First-principles data

At the LAK on r²SCAN geometries level, an O atom (bonded to 2 In and 2 Zn; 2.97 Å from the defect) at an O vacancy holding one H (charge +1; as H on metal; the missing O was bonded to 1 Ga and 2 Zn; nearest metals Ga at 1.7 Å, Zn at 2.0 Å, Ga at 3.0 Å, Zn at 3.1 Å and Ga at 3.7 Å) in low-density a-InGaZnO4 model with ρ = 5.53 g·cm⁻³ (remark: such values missed their lab check; a learned potential made the glass) shows a C_Q (e²qQ/h) of ¹⁷O of -2.22 MHz.
According to rev-vdW-DF2, Al(CH2CHCH2)(CH3)(ads) → Al(CH3)(ads) + CH2CHCH2(ads) on mixed-terminated (Al/Rh) RhAl(110) has an Al–C distance in the transition state, breaking bond of 2.87 Å, an abs(ν_imag) at the TS, rigid slab of 86 cm-1, a net Bader charge of the adsorbate at the transition state of 0.37 e and a zero-point energy correction to the forward activation energy of -0.01 eV.
At the r2SCAN level, a free-standing 0.19 nm thick (100) film of Rh (Fm-3m) (1 atomic layer, 300 K, current along [011]) (remark: not checked against measurements; magnetic here, unlike the bulk, perhaps spuriously) shows a conductance per unit width in the ballistic limit of 6.46 G₀/nm, a ballistic conductance per unit area of 2.63 ×10¹⁵ S/m², a specific ballistic conductance (G/A) divided by its bulk value of 1.14, a conductivity normalised by its bulk value at the same constant τ of 1.22 and a G↑/(G↑ + G↓) in the ballistic limit (↑ = majority spin) of 29 %.
At the ωB97M-V//r²SCAN+rVV10 level, ZnEt2 adsorbed on Si0.5Ge0.5(100)-(2×1), with one H on each dimer atom (coverage 0.82 per nm², reacted: split into ZnC2H5 (on Ge) and C2H5 (on Si), 1 Zn-C bond opened) (remark: not checked against measurements; one random arrangement of the alloy; other products may be lower) shows a ΔE_ads, reactive, from the gas phase (exothermic < 0) of -1.09 eV.
At the ωB97X-D3(BJ) level, gaseous TiCl3(OEt)⁻ (doublet, anion of: trichloro(ethoxo)titanium) shows a smallest titanium–chlorine internuclear separation (central atom to ligand) of 2.310 Å, a longest Ti(center)–Cl(ligand) distance of 2.326 Å, a R_Ti–O of 1.822 Å, a smallest chlorine–titanium–chlorine angle of 107 deg, a widest Cl–Ti–Cl angle of 111 deg and a smallest Cl–Ti–O valence angle of 100 deg.
At the HSE06 on r²SCAN geometries level, a Zn atom (bonded to 4 O; 3.33 Å from the defect) at an O vacancy (charge +2; the missing O was bonded to 3 Ga; nearest metals Ga at 2.5 Å, Ga at 2.7 Å, Ga at 3.3 Å, Zn at 3.3 Å and Zn at 3.4 Å) in amorphous oxide with a metal composition of In:Ga:Zn = 1:2:1 (remark: such values missed their lab check; a learned potential made the glass; includes a lasting rearrangement of the glass; the sign means little, as η is near 1) shows a QCC C_Q for Zn-67 of 27.8 MHz.
At the r2SCAN level, a Ga atom (bonded to 5 O at 1.88 to 2.09 Å) (the higher in coupling of 2 such) in amorphous In-Ga oxide (In:Ga = 1:1) (defect-free, quenched sample 1) (remark: such values missed their lab check; a learned potential made the glass) shows a ⁷¹Ga quadrupolar coupling constant C_Q of -7.9 MHz and an electric-field-gradient (EFG) asymmetry η of 0.54.
According to HSE06 (partly with r²SCAN force constants) + T-matrix and Boltzmann transport, As on O's site in alpha-Al2O3 (R-3c) (charge -1, no free-carrier scattering, 1e20 defects/cm³, averaged over directions) (remark: the same calculation in r2SCAN missed its lab check on dopants that give free carriers; the defect's scattering is probably a little low) has a lattice contribution to the thermal conductivity at 200 K of 36.9 W m-1 K-1, a lattice contribution to the thermal conductivity at 400 K of 18.6 W m-1 K-1 and a lattice contribution to the thermal conductivity at 600 K of 13.2 W m-1 K-1.
According to RPBE + harmonic transition-state theory on rescaled rev-vdW-DF2 geometries and vibrations, the inward H diffusion step at the NiSi(111) surface terminated by Ni and Si (axes b < a < c, 1.3 H atoms/nm², from its most stable site on the surface to that up to 2.15 Å deep, no tunneling) (remark: not checked against measurements; a lower route may have been missed) has a log10 of the rate coefficient in 1/s at 200 °C of -1.0, a log10 of the rate coefficient in 1/s at 300 °C of 1.5 and a log10 of the rate coefficient in 1/s at 400 °C of 3.3.
At the r²SCAN+rVV10 level, Ge-doped m-ZrO2 (P21/c), 6.25 cat% Ge (in-plane lattice fixed to the polar phase's (001) plane at -1% biaxial strain, most stable orientation of this phase, one Zr30Ge2O64 special quasirandom structure) shows a monoclinic angle β of 97.8 deg, a volume per cation site of 34.44 Å^3 and a half the trace of the in-plane stress tensor (tensile positive) of -2.0 GPa.
According to harmonic transition-state theory on RPBE//rev-vdW-DF2, the reaction Co(CO)3(NO)* → Co(CO)3* + NO* on Si-terminated CoSi2(111) precovered with 3.6 CO per nm² (1.12 nm² cell) (remark: the path may rise further; only an estimate, as no saddle converged; may be too fast, as any rise to the separated fragments isn't counted) has a log10(sr) at 300 °C, with sr the reactive sticking coefficient without blocking by the layer of -20.5.
At the r²SCAN-D4//ωB97X-D3(BJ) level, the gas-phase dissociative ionization e⁻ + GeMe3(StBu) → GeMe3 + StBu⁺ (rearranged) + 2 e⁻ (remark: not checked against measurements) shows a reaction threshold energy from thermochemistry at 0 K of 9.48 eV.
At the ωB97X-D3(BJ) level, gaseous HfCl3(OAc)⁻ (doublet, anion of: (acetato)trichlorohafnium) shows a Hf partial atomic charge (Hirshfeld) of 0.39 e, a per-atom Cl Hirshfeld charge of -0.34 e, a Hirshfeld charge on the acetato ligand of -0.36 e, a Hirshfeld spin population on the Hf atom of 0.89, a minimum Hirshfeld atomic spin population ρs(Cl) of 0.01 and a max. Hirshfeld spin on any one Cl atom of 0.02.
According to r²SCAN ΔSCF, a Zn atom (neighbours O at 1.92, 1.99 and 2.00 Å; nearest metal Zn at 2.80 Å; 3.41 Å from the defect) at an O vacancy (charge +2; the missing O was bonded to 2 In, 1 Ga and 1 Zn; nearest metals In at 2.2 Å, Ga at 2.3 Å, In at 2.3 Å, Zn at 2.9 Å and Zn at 3.4 Å) in amorphous In-Ga-Zn oxide (In:Ga:Zn = 2:1:3) (remark: not checked against measurements; a learned potential made the glass; includes a lasting rearrangement of the glass; without the cell's charged background, about 0.2 eV higher per unit of positive charge) has an EB(Zn 2p) − ⟨EB(Zn 2p, defect-free film)⟩ of 0.70 eV.
At the ωB97X-D3(BJ) level, gaseous NiCl2(NH3)⁻ (doublet, anion of: amminedichloronickel) shows a Ni partial atomic charge (Hirshfeld) of -0.11 e, a per-atom Cl Hirshfeld charge of -0.52 e, a stockholder (Hirshfeld) charge on the ammine group of 0.15 e, a Hirshfeld spin population on the Ni atom of 0.94, a minimum Hirshfeld atomic spin population ρs(Cl) of 0.01 and a max. Hirshfeld spin on any one Cl atom of 0.02.
According to harmonic transition-state theory on optB88-vdW//rev-vdW-DF2, cleavage of hydrogen from surface-bound CH4, with CH3 and H both staying adsorbed, on Al3Ta(110) terminated by aluminum (remark: the same calculation in rev-vdW-DF2 missed its lab check on barriers) has a log10 k_fwd (s⁻¹) at 200 °C of -5.7, a log10 k_fwd (s⁻¹) at 300 °C of -2.9, a log10 k_fwd (s⁻¹) at 400 °C of -0.8, a log10 of the reverse rate constant in s⁻¹ at 300 °C, per site at unit coverages of 2.2 and a log10 of the reaction probability per gas-surface collision at 300 °C of -14.0.
According to binary-encounter-Bethe (BEB) theory on Hartree-Fock orbitals with an ωB97M-V threshold, gaseous AsH(NH2) (name: amidohydridoarsenic) (remark: not checked against measurements) has a maximum total electron ionization cross section σ_max of 7.08 Å² and a position of the maximum in the electron ionisation cross-section of 64 eV.
According to LAK ΔSCF on r²SCAN geometries, a Hf atom (bonded to 5 O at 1.99 to 2.19 Å and 1 F at 2.02 Å; bonded to the added F; 3.6 Å into the monoclinic HfO2(010) from the electrode's outer plane) at interstitial F (2.6 Å into the monoclinic HfO2(010) from the electrode's outer plane) in a stack of monoclinic HfO2(010) between TiN(001) electrodes with 3.7 more O per nm² (remark: atoms' shifts narrowly missed their lab check; one small model of the interface; includes a wider rearrangement of the stack; the shift's zero is unsure by a few tenths of an eV; the frozen core made Hf's shifts 21% too large in test molecules) has a binding-energy shift of the Hf 4f photoelectron line from its mean position in defect-free m-HfO2(010) at 3–5.5 Å from the metal of -0.44 eV.
At the PBEsol on rescaled r²SCAN geometries level, the Si_Cu–Cl_Cu defect pair in Cu (Fm-3m, no. 225) (108 atoms in the defect-free supercell) (remark: the same calculation in r2SCAN missed its lab check on indium's pairs in Cu and Ag) shows a maximum binding energy among the configurations examined (attraction positive) of 0.057 eV.
According to LAK on r²SCAN geometries, an O atom (bonded to 3 Ga; 3.79 Å from the defect) (the highest in coupling of 3 such) at interstitial H (charge -1; as a hydroxyl; nearest metals Ga at 2.4 Å, In at 2.4 Å, Ga at 2.6 Å, Ga at 2.7 Å and Ga at 3.3 Å) in amorphous oxide with a metal composition of In:Ga:Zn = 1:4:1 (remark: such values missed their lab check; a learned potential made the glass; metals trap two of the electrons, and in HSE06 such forms are almost never as stable as charge +1; includes a lasting rearrangement of the glass) has a C_Q (e²qQ/h) of ¹⁷O of 4.97 MHz.
At the transition-state theory on optB88-vdW//r²SCAN+rVV10 level, the reaction MoCl5 → MoCl4* + Cl* at a full inhibitor layer of acetic acid (bound by AcOH + OH* → C2H3O2* + H2O; 3.9 per nm²) on amorphous Ta2O5 surface with an OH density of 4.7 nm⁻² (in-plane cell area 1.27 nm², pressure of the gas 10 Pa) (remark: not checked against measurements; a lower path may exist; from a constrained structure, not a true saddle; one patch of a glass that a learned potential made; the product can fall back, so it assumes a further step that takes 1 s; the reference layer relaxed to a lower form; the slab has a lower form; the top may be a constrained point on the way into the layer; with estimated vibrations) shows a log10(net TOF / s⁻¹) at 250 °C, without competing reactions of -5.8, a log10(net TOF / s⁻¹) at 400 °C, without competing reactions of -7.0 and a log10(net TOF / s⁻¹) at 550 °C, without competing reactions of -8.1.
At the r²SCAN+rVV10 level, SnBr4 adsorbed on hydroxylated α-cristobalite SiO2(101) with 4.9 single Si–OH groups per nm² (adsorbed as the whole molecule, 0.61 per square nanometre) shows a substrate deformation energy E_def,sub of 0.13 eV, an energy cost of distorting the adsorbate from its free geometry to its adsorbed geometry of 0.25 eV, an E_int between the deformed adsorbate and surface of -0.98 eV, a nonlocal dispersion contribution to the adsorption energy of -0.34 eV, an adsorption ΔZPE of 0.01 eV and a maximum harmonic frequency of the adsorbate of 273 cm-1.
At the r²SCAN-D4//ωB97X-D3(BJ) level, the gas-phase dissociation SnMe3(vinyl) → SnMe2(vinyl) + CH3 (remark: not checked against measurements) shows a 0 K bond dissociation energy of 2.65 eV.
According to transition-state theory on r²SCAN+rVV10, Mo/Ir(111) (single adatom, B step, triangular microfacet) (remark: this method missed its lab check on barriers; the prefactor is assumed, and may be tenfold off) has an exchange-mediated step-descent rate per path, 25 °C of 2.2e+07 s⁻¹, an exchange-mediated step-descent rate per path, 100 °C of 2.4e+08 s⁻¹, an exchange-mediated step-descent rate per path, 250 °C of 3.8e+09 s⁻¹ and an exchange-mediated step-descent rate per path, 400 °C of 1.8e+10 s⁻¹.
According to r²SCAN+rVV10, the band of the antisymmetric Si-C stretch of CH3 bonded to Si (mixed with the rock of CH3 bonded to Si; skeletal bend at Si bonded to two C, Cl and N; one mode per cell) at the reacting site after the step N-H* + SiMe3Cl → N-SiMe2Cl* + CH4 on β-phase Si3N4 (0001) surface with areal densities of 6.0 NH2/nm² and 6.0 NH/nm² (A_cell = 1.5 nm²) (remark: such values missed their lab check in r2SCAN+rVV10; the product may have lower forms) has a harm. freq. of 797 cm-1 and a harmonic freq. (deuterated, H → D) of 711 cm-1.
According to ωB97X-D3(BJ), gaseous CuCp(PH3)⁺ (doublet, cation of: (cyclopentadienyl)(phosphine)copper) has a smallest copper–carbon internuclear separation (central atom to ligand) of 2.259 Å, a longest Cu(center)–C(ligand) distance of 2.286 Å, a R_Cu–P of 2.228 Å and a Cnt–Cu–P angle (Cnt = cyclopentadienyl centroid) of 179 deg.
At the CCSD(T)//ωB97X-D3(BJ) level, gaseous IrO2H (name: hydridodioxoiridium) (remark: not checked against measurements) shows a vertical ionization energy of 10.91 eV, an IE_ad of 10.85 eV, an EA (vertical) of 1.25 eV, an EA_adiab of 1.76 eV and a vertical electron detachment energy of the anion of 1.92 eV.
At the r²SCAN+rVV10 level, a Cl atom (bonded to Al and 2 Ru of the surface; one of 2 alike) of reacted SiMe2Cl2 (split into C2H6Si (on Ru) and 2 × Cl (on Al and Ru)) on bare RuAl(110) (coverage 1.00 per nm²) (remark: other products may be lower) shows a bond length between adsorbate Cl and surface Al of 2.44 Å, a shortest Cl–Ru bond length to the surface of 2.48 Å, a Cl-Ru bond length to surface (max) of 2.50 Å and a height relative to the topmost heavy atom of the surface before adsorption of 2.0 Å.
According to ωB97M-V//ωB97X-D3(BJ), the gas-phase dissociative electron attachment e⁻ + i-C3F7OCH3 → i-C3F7⁻ + OCH3 (parent molecule: heptafluoroisopropyl methyl ether) (remark: not checked against measurements) has a reaction threshold energy from thermochemistry at 0 K of 1.31 eV.
At the r2SCAN level, the metal atom (of those within 4 Å) whose 1s level changes most at an O vacancy (charge +2) in amorphous oxide with a metal composition of In:Ga:Zn = 4:2:3 (remark: such values missed their lab check, which had only other elements; a learned potential made the glass; some sites include a lasting rearrangement of the glass) shows a site-averaged magnitude of C_Q for ¹¹⁵In (8 sites with In in that position) of 253 MHz, a minimum magnitude of the ¹¹⁵In quadrupolar coupling constant C_Q over 8 In sites of 166 MHz, a ¹¹⁵In nuclear quadrupole coupling constant C_Q (absolute value, maximum over 8 indium sites) of 360 MHz, a standard deviation (1σ) of the magnitude of the ¹¹⁵In quadrupolar coupling constant C_Q over 8 In sites of 65 MHz, a mean absolute nuclear quadrupole coupling constant C_Q of indium-115 across the 3 sites with 4 bonded oxygen neighbours of 230 MHz and a mean absolute nuclear quadrupole coupling constant C_Q of indium-115 across the 5 sites with 5 bonded oxygen neighbours of 267 MHz.
According to rev-vdW-DF2//r²SCAN+rVV10, the reaction Y(acac)2* + F* + Hacac(g) → Y(acac)3* + HF(g) at a top Y atom (originally bonded to 3 O and 3 F) on fluorinated bixbyite Y2O3(111), with 3.1 F per nm² (1.94 nm² cell) (remark: not checked against measurements; a state may be metastable) has a ΔE of ligand uptake of 0.70 eV.
At the transition-state theory on optB88-vdW//r²SCAN+rVV10 level, the reaction RuO4 → RuO3* + O* at a full inhibitor layer of isopropanol (bound by iPrOH → C3H7O* + ½ H2; 5.0 per nm²), less one molecule per cell, on clean TiN(100) (in-plane cell area 1.78 nm², pressure of the gas 10 Pa) (remark: not checked against measurements; from a constrained structure, not a true saddle; other bonds change too; with estimated vibrations) shows a base-10 logarithm of the reverse rate coefficient in s⁻¹ at 250 °C of 10.5.